Simulation summary

SiO2 [P-1], (001) surface, ending in O over Si
functional: r2SCAN meta-GGA
out-of-plane displacement of outer oxygen atoms (positive away from the slab centre): 0.08 Å

T-yttrium orthotantalate, (112) surface, O termination above 2 O
functional: r2SCAN meta-GGA
out-of-plane displacement of outer oxygen atoms (positive away from the slab centre): -0.11 Å

monoclinic Sc₈CoCu₂ intermetallic [C2/m], (010) surface, Sc₈CoCu₂ termination above Sc₈CoCu₂
functional: r2SCAN meta-GGA
out-of-plane displacement of outer cobalt atoms (positive away from the slab centre): -0.47 Å
out-of-plane displacement of outer copper atoms (positive away from the slab centre): -0.29 Å

orthorhombic scandium palladium germanide Sc₆Pd₅Ge [Immm], (001) surface, Sc₂Pd₂ termination above Sc₂PdGe
functional: r2SCAN meta-GGA
out-of-plane displacement of outer palladium atoms (positive away from the slab centre): -0.28 Å
out-of-plane displacement of outer scandium atoms (positive away from the slab centre): 0.05 Å

monoclinic dibarium germanate [P2₁/c], (011) surface, 2 O termination above Ba
functional: r2SCAN meta-GGA
out-of-plane displacement of outer oxygen atoms (positive away from the slab centre): -0.20 Å

UTcC2 [Pnma], (001) surface, ending in C over U
functional: r2SCAN meta-GGA
out-of-plane displacement of outer carbon atoms (positive away from the slab centre): -0.27 Å

tetragonal silver cadmium aluminum sulfide AgCd₂AlS₄ [I-42m], (001) surface, half a layer of Cd termination above 2 S
functional: r2SCAN meta-GGA
out-of-plane displacement of outer cadmium atoms (positive away from the slab centre): -1.25 Å

cubic ThAu₂In intermetallic [Fm-3m], (111) surface, half a layer of In termination above Au
functional: r2SCAN meta-GGA
out-of-plane displacement of outer indium atoms (positive away from the slab centre): -0.27 Å

hexagonal Y₄GeN₃ [P6₃/mmc], (10-10) surface, Y₂GeN₂ termination above Y₄N₂
functional: r2SCAN meta-GGA
out-of-plane displacement of outer yttrium atoms (positive away from the slab centre): -0.17 Å
out-of-plane displacement of outer germanium atoms (positive away from the slab centre): -1.08 Å
out-of-plane displacement of outer nitrogen atoms (positive away from the slab centre): -0.46 Å

X2-Y2SiO5 [C2/c], (110) surface, ending in SiO2 over O
functional: r2SCAN meta-GGA
out-of-plane displacement of outer silicon atoms (positive away from the slab centre): -0.27 Å

tetragonal strontium gold germanide SrAu₃Ge [P4/nmm], (201) surface, Ge termination above Au
functional: r2SCAN meta-GGA
out-of-plane displacement of outer germanium atoms (positive away from the slab centre): 0.01 Å

Cr3RhN [Pm-3m], (111) surface, ending in half a plane of N over Cr3Rh
functional: r2SCAN meta-GGA
out-of-plane displacement of outer nitrogen atoms (positive away from the slab centre): -0.19 Å

rhombohedral CaZn₃(CO₃)₄ [R32], (01-12) surface, O termination above O, ZnC, O and O
functional: r2SCAN meta-GGA
out-of-plane displacement of outer oxygen atoms (positive away from the slab centre): -0.01 Å

cubic titanium tantalum carbide Ti₃TaC₄ [Pm-3m], (110) surface, half a layer of Ti₂C₂ termination above TiTaC₂
functional: r2SCAN meta-GGA
out-of-plane displacement of outer titanium atoms (positive away from the slab centre): -0.23 Å
out-of-plane displacement of outer carbon atoms (positive away from the slab centre): -0.13 Å

orthorhombic Ti₂VAl₃ intermetallic [Cmmm], (110) surface, half a layer of V termination above Al
functional: r2SCAN meta-GGA
out-of-plane displacement of outer vanadium atoms (positive away from the slab centre): -0.24 Å

trigonal strontium magnesium phosphide SrMg₅P₄ [P-3m1], (0001) surface, half a layer of Mg termination above P
functional: r2SCAN meta-GGA
out-of-plane displacement of outer magnesium atoms (positive away from the slab centre): -0.74 Å